DFT results

crystal & system & method & remark & attempt frequency at 300 °C [s⁻¹] \\
\hline
out-diffusion of oxygen at the (111) face of copper & the most weakly bound atom of an adsorbed layer of 9.9 O atoms/nm² (5 per cell), with the others left on the surface, from its most stable site up to 2.15 Å deep to that on the surface & rev-vdW-DF2 & not checked against measurements; the layer reconstructs the surface, and other reconstructions may be lower; a host atom moved far off its site; metastable, as a structure with a displaced host atom lies lower; a whole plane shifted sideways, so it may depend on the slab's size; the highest saddle was missed, so the barrier is only a lower bound; the saddle leads to a state with a displaced host atom & 3e+12 \\